Simulation summary

* Sr2CoReO6 (P21/c): r²SCAN+U Co 3d PDOS per atom integrated over occupied states 7.2, occupied Co 3d band centre relative to the VBM -4.14 eV, Re 5d PDOS per atom integrated over occupied states 4.1, occupied Re 5d band centre relative to the VBM -6.46 eV, O 2p PDOS per atom integrated over occupied states 5.1, occupied O 2p band centre relative to the VBM -4.73 eV
* Ir4MnCa2P3 (P-4m2, no. 115): r²SCAN Mn 3d PDOS per atom integrated over occupied states 5.7, occupied Mn 3d band center relative to the Fermi level -2.86 eV, Ir 5d PDOS per atom integrated over occupied states 8.1, occupied Ir 5d band center relative to the Fermi level -3.45 eV, P 3p PDOS per atom integrated over occupied states 3.7, occupied P 3p band center relative to the Fermi level -5.23 eV
* C14H12ClNO3 (P-1, no. 2): r²SCAN+rVV10 C 2p PDOS per atom integrated over occupied states 2.7, occupied C 2p band centre relative to the VBM -5.04 eV, H 1s PDOS per atom integrated over occupied states 0.7, occupied H 1s band centre relative to the VBM -5.55 eV, O 2p PDOS per atom integrated over occupied states 4.5, occupied O 2p band centre relative to the VBM -3.68 eV
* Rh2MnO6 (P4_2/mnm, no. 136): r²SCAN+U Mn 3d PDOS per atom integrated over occupied states 4.8, occupied Mn 3d band center relative to the Fermi level -5.01 eV, Rh 4d PDOS per atom integrated over occupied states 6.9, occupied Rh 4d band center relative to the Fermi level -3.64 eV, O 2p PDOS per atom integrated over occupied states 4.8, occupied O 2p band center relative to the Fermi level -4.35 eV